Zr8Si3Ge (space group P422) | HSE06 | formation energy per atom: -0.9 eV atom⁻¹
La7In (space group Fm-3m) | mBEEF | formation energy per atom: -0.2 eV atom⁻¹